Calculations on In-substituted Pbca ZrO2 (antipolar orthorhombic), In/(all cations) = 6.25%, compensating O vacancy site fraction = 1.56% (in-plane lattice fixed to the polar phase's (111) plane at -2% biaxial strain, most stable orientation of this phase, one Zr30In2O63 special quasirandom structure) with r2SCAN+rVV10 (remark: not checked against measurements) yield an energy relative to the polar orthorhombic Pca2_1 film of -15.0 meV per formula unit.
With LDA, we obtain for vacancy-compensated Sr-doped HfO2 (monoclinic, P21/c) with 6.25% Sr on cation sites and 3.12% vacancies on O sites (in-plane lattice fixed to the polar phase's (001) plane at 0% biaxial strain, most stable orientation of this phase, one Hf30Sr2O62 special quasirandom structure) (remark: not checked against measurements) an energy relative to the polar orthorhombic Pca2_1 film of -0.1 meV per formula unit.
Calculations on gadolinium-doped tetragonal HfO2 (space group P42/nmc) with Gd on 12.5% of its cation sites and compensating vacancies on 3.12% of its O sites (in-plane lattice fixed to the polar phase's (111) plane at 0% biaxial strain, most stable orientation of this phase, one Hf28Gd4O62 special quasirandom structure) with r2SCAN+rVV10 (remark: this method missed its lab check; the tetragonal cell is distorted, and is tetragonal only on average) yield an energy relative to the polar orthorhombic Pca2_1 film of -9.3 meV per formula unit.
With PBEsol, we obtain for polar orthorhombic ZrO2 (space group 29) with cation-site Ca at 6.25% and compensating O vacancies on 3.12% of the O sublattice (in-plane lattice fixed to the polar phase's (111) plane at 0% biaxial strain, most stable orientation of this phase, one Zr30Ca2O62 special quasirandom structure) (remark: not checked against measurements; the polar phase is strongly distorted; the best-oriented polar phase is strongly distorted) an energy relative to the polar orthorhombic Pca2_1 film of 0.0 meV per formula unit.
Calculations on La-substituted Pbca HfO2 (antipolar orthorhombic), La/(all cations) = 6.25%, compensating O vacancy site fraction = 1.56% (in-plane lattice fixed to the polar phase's (001) plane at -2% biaxial strain, most stable orientation of this phase, one Hf30La2O63 special quasirandom structure) with HSE06 on r2SCAN+rVV10 geometries (remark: not checked against measurements) yield an energy relative to the polar orthorhombic Pca2_1 film of -45.0 meV per formula unit.
Calculations on Be-substituted Pbca ZrO2 (antipolar orthorhombic), Be/(all cations) = 3.12%, compensating O vacancy site fraction = 1.56% (in-plane lattice fixed to the polar phase's (001) plane at +2% biaxial strain, most stable orientation of this phase, one Zr31BeO63 special quasirandom structure) with r2SCAN+rVV10 (remark: not checked against measurements) yield an energy relative to the polar orthorhombic Pca2_1 film of -17.5 meV per formula unit.
Calculations on magnesium-doped tetragonal HfO2 (space group P42/nmc) with Mg on 6.25% of its cation sites and compensating vacancies on 3.12% of its O sites (in-plane lattice fixed to the polar phase's (111) plane at -2% biaxial strain, most stable orientation of this phase, one Hf30Mg2O62 special quasirandom structure) with HSE06 on r2SCAN+rVV10 geometries (remark: the same calculation in r2SCAN+rVV10 missed its lab check; the tetragonal cell is distorted, and is tetragonal only on average) yield an energy relative to the polar orthorhombic Pca2_1 film of -18.8 meV per formula unit.
With LDA, we obtain for Ce-doped antipolar orthorhombic Pbca HfO2 with 12.5% of the cation sites occupied by Ce (in-plane lattice fixed to the polar phase's (111) plane at 0% biaxial strain, most stable orientation of this phase, one Hf28Ce4O64 special quasirandom structure) (remark: not checked against measurements) an energy relative to the polar orthorhombic Pca2_1 film of -6.9 meV per formula unit.
Calculations on polar orthorhombic (Pca21) Hf0.5Zr0.5O2 (in-plane lattice fixed to the polar phase's (011) plane at -1% biaxial strain, most stable orientation of this phase, one Hf16Zr16O64 special quasirandom structure) with HSE06 on r2SCAN+rVV10 geometries (remark: not checked against measurements) yield an energy relative to the polar orthorhombic Pca2_1 film of 0.0 meV per formula unit.
With PBEsol, we obtain for antipolar orthorhombic (Pbca) HfO2 co-doped with 6.25 cat.% Y and 6.25 cat.% Ta (in-plane lattice fixed to the polar phase's (001) plane at 0% biaxial strain, most stable orientation of this phase, one Hf28Y2Ta2O64 special quasirandom structure) (remark: not checked against measurements) an energy relative to the polar orthorhombic Pca2_1 film of -14.9 meV per formula unit.
Calculations on Gd-substituted Pbca HfO2 (antipolar orthorhombic), Gd/(all cations) = 6.25%, compensating O vacancy site fraction = 1.56% (in-plane lattice fixed to the polar phase's (111) plane at -1% biaxial strain, most stable orientation of this phase, one Hf30Gd2O63 special quasirandom structure) with r2SCAN (remark: not checked against measurements) yield an energy relative to the polar orthorhombic Pca2_1 film of -13.5 meV per formula unit.